Simulation summary

Compound & Symmetry & Case & Method & Remark & Result \\
\hline
orthorhombic barium hexafluorohafnate (BaHfF₆) & Cmme & - & vdW-DF-cx & doubtful: it relaxed to a cell whose proportions differ from the given one's by over 8% & average volume per atom 14 Å^3/atom \\
monoclinic Ca₃Ir₂Si₄ & C2/m & neutral Ir(Ca) center (15-fold site), supercell of 27 atoms & r²SCAN+SOC & - & N(E) within ~0.4 eV of EF 0.370 states/eV per atom \\
orthorhombic Sr₂CdAs₂ & Cmc2₁ & Sn(As) center (6-fold site), 1-in-12 replacement & PBE0 & doubtful & calculated maximum gap around the Fermi energy 0.958 eV \\
orthorhombic RuNi₅Cu₂ & Immm & - & DFT-PBEsol & - & average volume per atom 11 Å^3/atom \\
BaNbO3 & P63/mmc & Sb substituting for Nb, 1 in 8 & DFT (r2SCAN) & - & ΔE_sub 4.6 eV \\
monoclinic Sc₄Te₄Se & C2/m & P(Te) center (5-fold site), 1-in-12 replacement & SOGGA & - & N(E) within ~0.4 eV of EF 0.437 states/eV per atom \\
IrCuAl2 & Fm-3m & Pb substituting for Al, 1 in 16 & DFT (r2SCAN) & - & unit-cell edge length a 6.028 Å; doped-site bond distance d_avg, averaged over the 8 nearest neighbours 2.736 Å; change in cell volume per atom 2.861 % \\
tetragonal Ca₃Pd₂Ag & P4/mmm & - & optB86b-vdW & doubtful: it includes the strain energy of another functional's geometry & heat of formation -0.6 eV per atom \\
monoclinic CaY₂ZrP₄ & P2/m & neutral v(Y) center (site 2 of 2), 32-atom supercell, referenced to the pure elements & hybrid DFT (HSE06) & doubtful: it includes the strain energy of another functional's geometry & energy of formation 8.3 eV \\
Mg3Ag2Ga4Al2 & P-3m1 & neutral Ga vacancy (10-fold site), 44-atom cell, from the pure elements & MACE-MPA-0 (machine-learned potential) & - & energy of formation 0.4 eV \\
hexagonal ordered Hf₀.₅Ti₀.₅Te & P6̄2m & - & rev-vdW-DF2 & doubtful: it includes the strain energy of another functional's geometry & ΔH_mix relative to TiTe (P6̄m2) and HfTe (P6̄m2) 0.201 meV per atom \\
cubic WPt₁₂ (001) surface & Im3̄ & 7.4 Å thick film & BLYP & - & N(E) within ~0.2 eV of EF 1.172 states/eV per atom \\
KLiTlSb & R3m & - & hybrid DFT (HSE06) & - & heat of formation -0.4 eV per atom \\
Ca4YSe5 & I4/m & Cl substituting for Se (next to 4 Ca and 2 Y), 1 in 15 & vdW-DF-C09 & - & N(E) within ~0.4 eV of EF 0.288 states/eV per atom \\
CuBiMo2O8 & P1 & neutral Bi interstitial, 36-atom cell & DD-PBE0 & - & calculated maximum gap around the Fermi energy 1.252 eV; calculated HOMO-LUMO gap 1.252 eV; total spin moment per cell 1 μB; maximum site-projected spin moment 0.489 μB \\
orthorhombic LaYCo₂ (010) surface & Amm2 & 4.0 Å thick film & PBEsol+SOC & doubtful & work function 2.9 eV \\